{"compound": "ordered Ga0.75Al0.25N", "space_group": "C2/m", "method": "DFT-LDA", "remark": "doubtful: it includes the strain energy of another functional's geometry", "heat of formation [eV atom⁻¹]": -0.83}
{"compound": "GaAl2AsSb2", "space_group": "P3m1", "method": "PET-OMat-S (machine-learned potential)", "remark": "without LO-TO splitting", "top zone-centre optical mode [1/cm]": 344}
{"compound": "HfNbSnS6", "space_group": "P3m1", "system": "substitutional Se impurity at the S site (SeS) (site 5 of 6), substitution level 1/24", "method": "PBE+D3(BJ)", "unit-cell parameter a [Å]": 3.543, "length of lattice vector c [Å]": 17.33, "mean distance between the dopant and its 3 nearest neighbours [Å]": 2.641, "change in average atomic volume [%]": 0.562}
{"compound": "BeGeAs2", "space_group": "R3m", "system": "(11-20) surface, 3.8 Å film", "method": "WC", "remark": "doubtful: it includes the strain energy of another functional's geometry", "surface energy γ [J m⁻²]": 0.75}
{"compound": "silicon(IV) oxide", "space_group": "C2221", "system": "(110) surface, film 8.8 angstroms in thickness", "measured": "SiO2 (amorphous): mean surface energy 0.26 J/m² (siloxane (Si-O-Si) surface)", "method": "r2SCAN meta-GGA", "surface energy γ [J m⁻²]": 1.72}
{"compound": "ordered Sc0.5In0.5N", "space_group": "P3m1", "system": "(11-20) surface, film 5.3 angstroms in thickness", "method": "B3LYP+D3(BJ)-ATM", "calculated band gap Eg [eV]": 2.17}
{"compound": "rock-salt lutetium monobismuthide", "space_group": "Fm-3m", "system": "(001) surface, film 9.2 angstroms in thickness", "method": "DFT-LDA", "electronic DOS in a window of about ±0.2 eV centered on the Fermi energy [states/eV per atom]": 0.154}
{"compound": "IrSe2", "space_group": "Pa-3", "method": "DFT (PBEsol)", "heat of formation [eV atom⁻¹]": -0.29}
{"compound": "Ga4PN3", "space_group": "P-43m", "method": "optB88-vdW", "alloy formation enthalpy from the F-43m parent compounds GaN and GaP [meV atom⁻¹]": 193.8}
{"compound": "VAuZn2", "space_group": "P4/mmm", "system": "(110) surface, film 5.8 angstroms in thickness", "method": "DFT (PBEsol)", "work function [eV]": 4.64}
{"compound": "CdSnSi2O7", "space_group": "C2", "method": "PBE+D3(BJ)", "remark": "doubtful: it includes the strain energy of another functional's geometry", "heat of formation [eV atom⁻¹]": -2.17}
{"compound": "InGa2AsSb2", "space_group": "P3m1", "method": "DFT (PBEsol)", "electronic DOS in a window of about ±0.4 eV centered on the Fermi energy [states/eV per atom]": 0.096}
{"compound": "tin(IV) oxide", "space_group": "Cmmm", "system": "substitutional Ti impurity at the Sn site (TiSn) (site 2 of 2), -2.4% (110) epitaxial strain, dopant fraction 1/8", "method": "DFT (PBE)", "unit-cell parameter a [Å]": 6.669, "lattice constant b [Å]": 6.834, "length of lattice vector c [Å]": 3.165, "mean distance between the dopant and its 6 nearest neighbours [Å]": 1.985, "change in average atomic volume [%]": -0.861}
{"compound": "Mg2ZrO4", "space_group": "I-42d", "system": "substitutional N impurity at the O site (NO), N doping level: 6.25%", "method": "r2SCAN meta-GGA", "net spin magnetic moment per cell [μ_B]": 1, "maximum local spin moment [μ_B]": 0.640}
{"compound": "monoclinic NaOH", "space_group": "P21/m", "measured": "NaOH (rhombic, Cmcm): formation enthalpy -425 kJ/mol (298 K)", "method": "SevenNet-l3i5 (machine-learned potential)", "remark": "doubtful", "heat of formation [eV atom⁻¹]": -1.32}
{"compound": "Ti2NbTa2C5", "space_group": "R3m", "system": "substitutional W impurity at the Ti site (WTi) (site 1 of 2), W doping level: 16.7%", "method": "DFT (PBEsol)", "unit-cell parameter a [Å]": 3.108, "length of lattice vector c [Å]": 37.94, "mean distance between the dopant and its 6 nearest neighbours [Å]": 2.180, "change in average atomic volume [%]": 0.041}
{"compound": "bismuth antimonate", "space_group": "Cmmm", "system": "(010) surface, film 7.4 angstroms in thickness", "method": "MACE-MPA-0+D3(BJ) (machine-learned potential)", "surface energy γ [J m⁻²]": 0.53}
{"compound": "CrIrCoPb", "space_group": "F-43m", "method": "PET-OMat-S (machine-learned potential)", "heat of formation [eV atom⁻¹]": 0.37}
{"compound": "Ge2Si2C", "space_group": "R3m", "system": "substitutional Ga impurity at the Si site (GaSi) (site 1 of 4), Ga doping level: 25%", "method": "PBE+D3", "electronic DOS in a window of about ±0.4 eV centered on the Fermi energy [states/eV per atom]": 0.202}
{"compound": "ordered Sn1.5Ge1.5PN3", "space_group": "P-6", "method": "revPBE", "remark": "doubtful: it includes the strain energy of another functional's geometry", "alloy formation enthalpy from the P-6 parent compounds Sn3Ge3N8 and Sn3Ge3P8 [meV atom⁻¹]": 126.1}
{"compound": "GaAlNAs", "space_group": "P3m1", "system": "neutral vacant Ga site (VGa) (4-fold site), cell size N_atoms = 32", "method": "SCAN", "electronic DOS in a window of about ±0.4 eV centered on the Fermi energy [states/eV per atom]": 0.129}
{"compound": "nickelous bromide", "space_group": "R-3m", "system": "2D slab, number of layers: 3", "method": "PBE+D3(BJ)", "VBM depth below vacuum [eV]": 5.91}
{"compound": "MoGeSi", "space_group": "I4mm", "system": "(100) surface, film 4.9 angstroms in thickness", "method": "PET-MAD-S 1.6 (machine-learned potential)", "surface energy γ [J m⁻²]": 2.29}
{"compound": "2H-copper indium oxide", "system": "neutral vacant Cu site (VCu), cell size N_atoms = 32", "method": "DFT (PBEsol)", "maximum local spin moment [μ_B]": 0.129}
{"compound": "MgAl4", "space_group": "C2/m", "system": "(001) surface, film 6.2 angstroms in thickness", "method": "AM05", "calculated band gap Eg [eV]": 0.00}
{"compound": "GeSi3O8", "space_group": "Immm", "system": "neutral Si vacancy (site 1 of 2), 48-atom cell, from the pure elements", "method": "r2SCAN meta-GGA", "defect formation energy [eV]": 15.42}
{"compound": "TaNbN2", "space_group": "Pmc21", "system": "(010) surface, 17.2 Å film", "method": "DFT (PBE)", "nearest-neighbor distance averaged over all atoms [Å]": 2.029, "film thickness t from the outermost nuclear positions [Å]": 15.63, "minimum atomic pair distance r_min [Å]": 1.964}
{"compound": "ordered Si0.5Sn0.5", "space_group": "P-6m2", "system": "(0001) surface, 14.1 Å slab, dangling bonds saturated with H", "method": "RPBE", "VBM depth below vacuum [eV]": 4.26}
{"compound": "Y2Ni2Al", "space_group": "Immm", "system": "(100) surface, 8.3 Å film", "method": "DFT (PBEsol)", "electronic DOS in a window of about ±0.2 eV centered on the Fermi energy [states/eV per atom]": 0.882}
{"compound": "RuNi", "space_group": "C2/m", "system": "(100) surface, film 12.5 angstroms in thickness", "method": "SevenNet-0 (machine-learned potential)", "surface energy γ [J m⁻²]": 2.14}
{"compound": "tetragonal copper monoiodide", "system": "2D slab, layer number N = 1", "method": "GLLB-SC", "effective mass of electrons [m_0]": 0.39}
{"compound": "ordered In0.2Ga0.4Al0.4As", "space_group": "R3m", "system": "(11-20) surface, film 6.2 angstroms in thickness", "method": "r2SCAN meta-GGA", "electron affinity χ [eV]": 4.75}